compound, space group, case, theory, remark, result
molybdenum carbide (Mo2C), Pbcn, "iron hopping between interstitial positions, lattice constants a < c < b", optB86b-vdW on r2SCAN geometries, -, magnetic moment of Fe in the lowest-energy state 0.3 Bohr magnetons
overall reaction TiF4 (g) + 4SiCl4 (g) + 8H2 (g) → TiSi2 (s) + 2SiF2 (g) + 16HCl (g), -, -, CCSD(T) with measured sublimation enthalpies and rev-vdW-DF2's formation energy of the solid, -, ΔrH(298 K) 13.19 eV
polar Pca2₁ phase of HfO2 with 6.25 cat.% Ba and 6.25 cat.% Mo, -, "cell relaxed to zero stress, single Hf28Ba2Mo2O64 SQS, all units switched together via the tetragonal structure", r2SCAN+rVV10, the tetragonal structure is distorted, average anion displacement relative to the cations 0.531 Å; path-averaged effective charge of an anion -1.95 e
amorphous InGaZnO4 with a surface OH density of 6.9 nm⁻², -, "band of the bend of OH bonded to Ga (the higher in wavenumber of 2 such; one mode per cell) at the reacting site before the step O-H* + O-AlCl2* → (O)2AlCl* + HCl (earlier: AlCl3 monomer binds at O-H and loses Cl as HCl), lateral cell size 1.2 nm²", rev-vdW-DF2, "such values missed their lab check in r2SCAN+rVV10; one small patch, and a learned potential made the glass; other bonds also changed, which the equation doesn't show", harmonic normal-mode frequency 866 cm^-1
gallium arsenide (GaAs), F-43m, "As-site Si at a perfect 60° dislocation with As core, Burgers vector 1/2⟨110⟩, line along ⟨110⟩, glide plane (111), core structure: glide set, with a 5/7 ring and a single period, one defect per 16.0 Å of line", HSE06 on r2SCAN geometries, "the same calculation in r2SCAN missed its lab check in Si; includes the potential of a charged line, which depends on the cell", "binding energy to the dislocation (positive = attractive) for a mid-gap Fermi level, charge state +1 at the core and -1 in the bulk 0.82 eV; segregation energy to the dislocation for charge state -1, sign chosen so that positive means attraction 0.28 eV"
hydroxylated (001)-oriented monoclinic HfO2 surface with 7.6 × 10¹⁴ bridging OH/cm², -, "band of the bend of OH bonded to two Hf (the 2nd highest in wavenumber of 3 such; 4 modes per cell), lateral cell size 1.1 nm²", r2SCAN+rVV10, such values missed their lab check in r2SCAN+rVV10, lowest harmonic frequency in the band 709 cm^-1; harmonic wave number of the uppermost mode in the band 718 cm^-1
"gallium zinc oxide (amorphous, 1 Ga per 2 Zn)", -, "O atom (bonded to 4 Zn; 2.77 Å from the defect) at an O vacancy holding one H (charge -1; as H on metal; the missing O was bonded to 1 Ga and 3 Zn; nearest metals Ga at 1.7 Å, Zn at 1.9 Å, Zn at 2.1 Å, Zn at 2.3 Å and Ga at 3.5 Å)", LAK on r2SCAN geometries, "such values missed their lab check; a learned potential made the glass; metals trap two of the electrons, and in HSE06 such forms are almost never as stable as charge +1; the sign means little, as η is near 1", C_Q(¹⁷O) 2.70 MHz
theta-Al2O3, -, "(N_{O} + N_{O}) complex, lowest-energy configuration for each charge state", DD-r2SCAN, its two charges lie on unlike sites or axes; not checked against measurements, (2+/0) thermodynamic transition level above the valence band edge 2.59 eV; ∂(ε(+2/0) − E_VBM)/∂P -9 meV/GPa; pressure coefficient of the energy separation from the (+2/0) level up to the CBM 54 meV/GPa
β-Ga2O3, -, "(Ca_{Ga} + Zn_{Ga}) complex, lowest-energy configuration for each charge state", r2SCAN, the pair may not be bound; not checked against measurements, "minimum principal component of the elastic dipole tensor, charge state -2, Fermi level at the valence band maximum (positive for expansion) 16.6 eV; middle principal elastic dipole moment at charge -2, Fermi level at VBM (sign convention: positive expands the crystal) 17.9 eV; largest principal elastic dipole component, q = -2, Fermi level referenced to and set at the VBM (positive sign for lattice dilation) 20.5 eV"
hydrogenated amorphous silicon carbide (SiC:H) with 42% H (modelled as Si40C44H60), -, "reaction Si-H + HBr → Si-Br + H2 of one molecule with one Si-H bond, at one 1.5 Å bond picked for a low transition state, with the attacked Si bonded to 1 H and 3 C, and the leaving H to 1 Si", transition-state theory on r2SCAN+rVV10, not checked against measurements; the glass is a bond-switching model; no tunnelling or back reaction, decadic logarithm of the kinetic prefactor in s⁻¹ with the zero-point vibrational term at 400 °C 13.1
aluminum nitride (AlN), -, "(Y_{Al} + Va_{N}) complex, charge -2, spin 1/2, about Cs symmetry, nucleus: Al with 3 N at 1.93 to 1.99 Å, 2.84 Å from the atom with the most spin, mean of 2 alike", HSE06, the isotropic part lacks core polarization, isotropic ²⁷Al HFCC 304 MHz; axial part b of the aluminum-27 hyperfine interaction (A∥ = A_iso + 2b) 16.3 MHz
a single Nb adatom on bare InP(110), -, -, PBEsol, "the same calculation in r2SCAN+rVV10 missed its lab check on barriers; the adatom is only metastable, as it can enter the surface; the adatom is metastable, as it's lower once it enters or rearranges the surface; it may sink or react before it hops; it lies within the top layers, so is no ordinary adatom", adatom migration barrier for hopping in the most favorable direction 1.448 eV
clean Si(001)-2×1, -, "band of the wag of AsH2 bonded to Si (one mode per cell) at the reacting site after the step AsH3(g) → AsH2* + H* (at the two atoms of one dimer (bare Si and bare Sn)), 2.4 nm² cell", rev-vdW-DF2, the product may have lower forms, harmonic normal-mode frequency 580 cm^-1
clean m-ZrO2(-111), -, "surface Zr atom (bonded to 6 O, and to N of the adsorbate; 1.1 Å below the adsorbate-free surface's top heavy atom) beside intact adsorbed HNMe2, θ = 0.75 nm⁻²", r2SCAN ΔSCF on r2SCAN+rVV10 geometries, "its lab check passed, but had no case like this; its calibration, in a metal, may not carry over; less sure for a transition metal in a compound", BE(Zr 3d5/2) relative to E_vac of the surface prior to adsorption (single-line experimental calibration) 186.84 eV
supported Ni6 cluster on low-cristobalite SiO2(101) covered with OSiMe3 at 2.4 groups/nm² and OH at 2.4 groups/nm², -, "minimum-energy configuration found, non-reacted with the surface", PBEsol, the same calculation in r2SCAN+rVV10 missed its lab check; may include a change of the surface itself; an atom lies within the surface; rests on an intact structure that is metastable against reacting with the surface, "E_form per atom (vs. bulk metal) 2.14 eV; cohesive energy per atom of the adsorbed cluster, including its bonding to the surface, vs. free atoms (positive = bound) 3.32 eV; fragmentation energy, N → 4 + 2 atoms, both fragments adsorbed 3.02 eV; fragmentation energy, N → 3 + 3 atoms, both fragments adsorbed 2.50 eV"
the reaction AlCl2* + NiCl2* → AlCl3* + NiCl* on Al-terminated NiAl(100), -, -, optB88-vdW//rev-vdW-DF2, "the same calculation in rev-vdW-DF2 missed its lab check; the saddle has no imaginary mode on a rigid slab; the saddle is only one stage's, and another may be higher; DFT didn't follow the whole path", ΔE‡ from the separately adsorbed reactants 0.29 eV
Ni(iPr-dad)2 adsorbed on Al-terminated Ni2Al3(10-11), -, "iPr-dad: 1,4-diisopropyl-1,4-diazabutadiene", optB88-vdW//rev-vdW-DF2, the same calculation in rev-vdW-DF2 missed its lab check on binding energies, harmonic Gibbs free energy of adsorption at 10 Pa and 200 °C -1.25 eV; harmonic Gibbs free energy of adsorption at 10 Pa and 300 °C -0.94 eV; harmonic Gibbs free energy of adsorption at 10 Pa and 400 °C -0.63 eV
Ir(C2H4)2(O2C5H7) adsorbed on CH3-precovered Ir(211) at 6.6 CH3 nm⁻², -, "1.82 nm² cell, acac: acetylacetonate", r2SCAN+rVV10//rev-vdW-DF2, the same calculation in rev-vdW-DF2 missed its lab check on clean surfaces, ΔE_ads (negative for stable adsorption) -0.89 eV
(CH3)2NNH2(ads) → CH3N(CH2)NH2(ads) + H(ads) on Mo(110) at a PhEt precoverage of 1.7 nm⁻², -, "1.75 nm² cell, PhEt: ethylbenzene", harmonic transition-state theory on RPBE//rev-vdW-DF2, "the search may have missed a lower arrangement of the layer; may be too fast, as any rise to the separated fragments isn't counted; the reactant is unbound in this method, so this means little", log10 of the forward rate constant in s⁻¹ at 200 °C 9.3; log10 of the forward rate constant in s⁻¹ at 300 °C 9.9; log10 of the forward rate constant in s⁻¹ at 400 °C 10.3
reaction of the F⁻ anion with SiH2(GeH3)–GeH3 (model compound for SiGe) that cleaves the Si–Ge linkage in water, -, "with 6 extra explicit water molecules and 1 M etchant, via an associative route", ωB97M-V/SMD//B3LYP-D4, "this method missed its lab check; no saddle was found, so a constrained structure stands in for it", electronic energy of TS2 (Si-Ge bond cleavage) relative to the separated reactants 21.2 kJ mol⁻¹; electronic energy of the third transition state (formation of the Si–O bond) with respect to the isolated reactants 23.8 kJ mol⁻¹
magnesium zinc selenide (MgZn3Se4), P-43m, "Fe_{i}, alloy with an ordered atomic arrangement", DD-RSH-CAM, a lower state may be missing; this method missed its lab check on levels, "0–0 transition energy for hole capture starting from charge state +1 2.46 eV; Franck-Condon shift dFC for capture of a hole by a center of charge +1 0.74 eV; Eem (radiative h⁺ capture, initial charge +1) 1.72 eV; emission linewidth at 300 K for hole capture by the +1 charge state 0.48 eV"
a single Co adatom at a B step (with a triangular microfacet) of Mg(0001), -, -, transition-state theory on PBEsol with r2SCAN+rVV10's prefactor, "the same calculation in r2SCAN+rVV10 missed its lab check on barriers; the adatom is metastable, as it's lower once it enters or rearranges the surface", "downhill hop rate across the step edge, per path, 25 °C 130 s⁻¹; downhill hop rate across the step edge, per path, 100 °C 16000 s⁻¹; downhill hop rate across the step edge, per path, 250 °C 3.6e+06 s⁻¹; downhill hop rate across the step edge, per path, 400 °C 7.3e+07 s⁻¹"
layered hexagonal (held flat) AlN with Mg on 16.7% of the cation sites and Si on 16.7% of the cation sites, -, "clamped to the wurtzite phase's (0001) plane at -2% biaxial strain, one quasi-random Al32Mg8Si8N48 cell", HSE06 on r2SCAN+rVV10 geometries, this method missed its lab check, computed band gap Eg (counting any defect levels) 4.31 eV
CH2CH(CH2)O(ads) → CH2CH(CH)O(ads) + H(ads) on the Rh(100) surface, -, -, RPBE//rev-vdW-DF2, not checked against measurements, ΔrE for separately adsorbed species 0.20 eV
gaseous Sc(SiH3)3, -, name: tris(silyl)scandium, G0W0@ωB97X-D3(BJ)//ωB97X-D3(BJ), not checked against measurements, "binding energy of occupied level 1 counted down from the HOMO, degenerate levels counted once 8.8 eV; binding energy of occupied level 2 counted down from the HOMO, degenerate levels counted once 10.2 eV; binding energy of occupied level 3 counted down from the HOMO, degenerate levels counted once 12.2 eV; binding energy of occupied level 4 counted down from the HOMO, degenerate levels counted once 17.3 eV"
N2 on O/Ru(0001) at an O precoverage of 9.8 atoms/nm², -, simulation cell of 1.02 nm² in the surface plane, rev-vdW-DF2, this method missed its lab check on clean surfaces, ΔE_ads (negative for stable adsorption) -0.56 eV; change in E_ads with respect to the pristine surface (positive = less strongly bound) 0.18 eV
β-Si3N4(0001) with NH2 and NH coverages of 6.0 and 6.0 nm⁻², -, "etch step (*N)2(*NH)SiH + HCl(g) → (*N)2(*NH)SiCl + H2(g) (HCl replacing H), periodic slab with a lateral area of 1.50 nm²", r2SCAN+rVV10, not checked against measurements, E(separated products) − E(separated reactants) -1.05 eV; energy change on forming the adsorbed products from the separated reactants -1.11 eV; E_des of the gaseous product 0.06 eV
"indium zinc oxide (amorphous, 1 In per 2 Zn)", -, "O atom (bonded to 2 In and 2 Zn; 3.26 Å from the defect) at an O vacancy (charge 0; the missing O was bonded to 5 Zn; nearest metals Zn at 1.7 Å, Zn at 1.8 Å, Zn at 2.0 Å, Zn at 2.1 Å and Zn at 2.5 Å)", HSE06 on r2SCAN geometries, such values missed their lab check; a learned potential made the glass; it may ionize in a larger cell, C_Q(¹⁷O) -2.24 MHz
"free-standing HfO2 slab (parent phase: polar orthorhombic Pca21, orientation: (100), cation layers: 6)", -, "P ∥ c, bare 1×2 slab cell, 2 Lu-for-Hf substitution(s) and 1 O vacancy per 51 Å², dopants mid-film", one-shot HSE06 on r2SCAN+rVV10 orbitals and geometries, not checked against measurements; the doped film is only metastable; includes a rearrangement of a face, "lutetium dissolution energy (bixbyite Lu2O3 in, monoclinic HfO2 out) 0.607 eV per Lu"
wurtzite GaN, P63mc, "In on Ga's site next to a vacancy of Ga, charge -1, spin 1, about Cs symmetry", r2SCAN on HSE06 geometries, -, net unpaired spin on all gallium atoms combined -0.04 electrons; net unpaired spin on all indium atoms combined 0.00 electrons; net unpaired spin on all nitrogen atoms combined 2.04 electrons
zinc-blende SZn, -, "(Al_{Zn} + Na_{Zn}) complex, lowest-energy configuration for each charge state", r2SCAN, not checked against measurements, lowest eigenvalue of the elastic dipole tensor in charge state 0 (positive for lattice expansion) 5.7 eV; intermediate eigenvalue of the elastic dipole tensor in charge state 0 (positive for lattice expansion) 5.9 eV; largest eigenvalue of the defect force-dipole tensor at charge 0 (positive when the defect expands the lattice) 7.0 eV
ferroelectric o-phase (Pca21) Hf0.5Zr0.5O2 (001) layer between two grounded W (110) contacts, -, "8 cation planes thick, ordered alloy, bcc W strained to fit the film, abrupt single-domain model, polarization counted from cubic fluorite, with Zr in place of all the outermost cations at its top interface, polarized toward the top interface, at the interface that the polarization points toward", r2SCAN+rVV10, not checked against measurements, interface distance d from the film's terminal cations to the electrode's first atomic layer 2.56 Å; out-of-plane buckling of the electrode's atomic layer adjacent to the film 0.34 Å; Q_Bader/A of the electrode's nearer half 0.00 e/nm²; mean Bader charge q_Bader of the film's outermost O -1.26 e; max. height of film O above the film's terminating cation layer 0.92 Å